## TiPt3TeSe7 (space group Cm, No. 8)
optB88-vdW results
V/N: 23.4 A^3/atom

## TaCu5 (space group P4/mmm)
r²SCAN+SOC results
mean density of states in a window of roughly ±0.2 eV centred on EF: 0.499 states/eV per atom

## HfSc2Mg (space group R-3m, No. 166), (10-10) surface, 5.5 Å thick layer
HSE12 results
calculated E_gap: 0.00 eV

## CaCu3Sn4O12 (space group Im-3), neutral O vacancy, 40-atom cell
DFT (r2SCAN) results
average outward movement of the atoms coordinating the defect site: -0.089 Å
maximum host-atom displacement Δr_max: 0.221 Å

## Ti5Si (space group R32, No. 155), (10-10) surface, 8.6 Å thick layer
DFT-LDA results
remark: doubtful: it includes the strain energy of another functional's geometry
surface energy γ: 2.34 J/m2

## Pb3MgS2Se2 (space group R3m, No. 160), Ge_Pb center (next to 6 S), sublattice concentration 1/12
revTPSS results
remark: doubtful: it includes the strain energy of another functional's geometry
substitution energy E_sub: 0.89 eV

## Rh7Sc4Ge6 (space group Im-3m, No. 229), Hf_Sc center, sublattice concentration 1/8
hybrid DFT (HSE06) results
substitution energy E_sub: 0.33 eV

## Y8ON3 (space group C222, No. 21)
DFT (PBEsol) results
mean density of states in a window of roughly ±0.4 eV centred on EF: 0.822 states/eV per atom
E_mix (ref. Y2O and Y2N, both I41/amd): -11.42 meV atom⁻¹

## Al3Ni2Ru (space group P-3m1, No. 164), neutral V_Ni center, vs. pure elements, 36 atoms/cell
DFT-LDA results
remark: doubtful: it includes the strain energy of another functional's geometry
formation energy E_f: 1.34 eV

## Sn3Ni2 (space group P6_3/mmc, No. 194), (0001) surface, 18.5 Å thick layer
TASK results
work function φ: 3.80 eV

## MoMg3O6 (space group R3, No. 146), neutral Mg_Mo center, vs. pure elements, 70 atoms/cell
OFR2 results
remark: doubtful: it includes the strain energy of another functional's geometry
formation energy E_f: 7.76 eV

## Sc3AsTe (space group P2_1/m, No. 11)
DFT (r2SCAN) results
unit cell dimension a: 6.508 Å
unit-cell edge length b: 3.976 Å
c-axis lattice parameter: 8.800 Å
D_calc: 4.946 g/cm³
average nearest-neighbour interatomic distance: 2.796 Å
∠(a, c) of the conventional cell: 95.82 deg

## TlCdZrF7 (space group Cmcm), Zn substituting for Cd, 1 in 4
DD-RSH-CAM results
calculated largest spacing between adjacent energy levels near the Fermi level: 8.401 eV
calculated occupied-unoccupied gap: 8.401 eV

## UHg2 (space group P6/mmm)
rVV10 results
total magnetic moment per atom: 1.09 μ_B/atom

## CoPTe (space group Pbca, No. 61)
DFT (r2SCAN) results
V/N: 16.9 A^3/atom

## NiIr3B3 (space group R-3, No. 148), Se_B center, 16.7% Se-doped
PBEsol+DMFT results
largest paramagnetic-state d-shell local moment at long times: 0.077 μB
largest instantaneous d-electron local moment: 1.051 μB

## davemaoite (monocalcium silicate) (space group Pm-3m, No. 221), Bi_Si center, sublattice concentration 1/8
optB88-vdW results
total spin magnetic moment of the cell: 0.924 μB
maximum local spin moment: 0.297 μB

## Nb4Te7S (space group P3m1, No. 156)
vdW-DF3-opt2 results
remark: doubtful: the cells may differ in a second way, such as a distortion that only some of them made, so their differences needn't come from the stated change
mean density of states in a window of roughly ±0.4 eV centred on EF: 0.739 states/eV per atom

## Ti3ZrN4 (space group Cmmm, No. 65)
WC results
mean density of states in a window of roughly ±0.4 eV centred on EF: 0.423 states/eV per atom

## AlGa2In5N8 (space group P3m1, No. 156), Cd_In center (site 1 of 5), sublattice concentration 1/20
DFT (r2SCAN) results
unit cell dimension a: 3.389 Å
c-axis lattice parameter: 22.30 Å
mean dopant–neighbour distance over the 4 closest atoms: 2.202 Å
change in cell volume per atom: -0.004 %

## AuAsTe (space group Pca2_1, No. 29), neutral V_Te center, vs. pure elements, 24 atoms/cell
rev-vdW-DF2 results
remark: doubtful: it includes the strain energy of another functional's geometry
formation energy E_f: 1.97 eV

## Pt2Hf3Sc (space group Pmc2_1, No. 26), (010) surface, 8.1 Å thick layer
hybrid DFT (HSE06) results
work function φ: 3.55 eV

## CrMo2W (space group P4/mmm, No. 123), (110) surface, 6.5 Å thick layer
DFT (PBEsol) results
mean density of states in a window of roughly ±0.2 eV centred on EF: 0.982 states/eV per atom

## SnAg2MgSe4 (space group I-42m, No. 121)
DFT-LDA results
remark: doubtful: it includes the strain energy of another functional's geometry
enthalpy of formation: -0.40 eV per atom